crystal  symmetry  system  theory  remark  result
FeCoPtNi  R3m  -  vdW-DF-C09  -  density of states within about 0.2 eV of the Fermi level 1.222 states/eV per atom; mean Fermi velocity 2.579 10⁵ m/s; spin polarisation near the Fermi level -69.13 %; largest spin moment on one atom 2.650 μB
Ti2NbSn intermetallic  Cmcm  -  DFT (PBEsol)  -  density of states within about 0.2 eV of the Fermi level 0.905 states/eV per atom; shear modulus (Hill average) 60.29 GPa; Young's modulus (Hill average) 158.0 GPa; Poisson's ratio (Hill average) 0.310; longitudinal speed of sound in a polycrystal 5.478 km/s; transverse speed of sound in a polycrystal 2.872 km/s
(100)-oriented Sc4AsTe3 surface  I4/mmm  11.4 Å thick film  r2SCAN+SOC  -  density of states within about 0.2 eV of the Fermi level 0.734 states/eV per atom
Hf5Zn intermetallic  P4/mmm  -  HSE03  -  density of states within about 0.2 eV of the Fermi level 0.933 states/eV per atom
linzhiite (iron disilicide)  -  (001) slab, 5.1 Å thick film  optB88-vdW  -  density of states within about 0.2 eV of the Fermi level 0.481 states/eV per atom
tungsten titanium oxide (WTiO4)  I41md  (110) slab, 9.5 Å thick film  HSE06 hybrid DFT  -  density of states within about 0.2 eV of the Fermi level 0.316 states/eV per atom
MgLa3Zn4 intermetallic  R-3m  (10-10) slab, 4.4 Å thick film  r2SCAN meta-GGA  doubtful  density of states within about 0.2 eV of the Fermi level 1.065 states/eV per atom
vanadium boride (V3B2)  P4/mbm  (101) slab, 6.6 Å thick film  HSE06 hybrid DFT  -  density of states within about 0.2 eV of the Fermi level 0.377 states/eV per atom
CaNiAgGe  P4/nmm  (100) surface, 3.9 Å film  DFT (PBEsol)  -  density of states within about 0.2 eV of the Fermi level 0.890 states/eV per atom
CdSn4Te5  I4/mmm  (001) surface, 15.5 Å film  r2SCAN meta-GGA  -  density of states within about 0.2 eV of the Fermi level 0.126 states/eV per atom
MgIrRhAl intermetallic  F-43m  (110) slab, 4.3 Å thick film  HSE06 hybrid DFT  -  density of states within about 0.2 eV of the Fermi level 0.468 states/eV per atom
PtAg3  I4/mmm  (100) surface, 6.1 Å film  vdW-DF3-opt1  -  density of states within about 0.2 eV of the Fermi level 0.326 states/eV per atom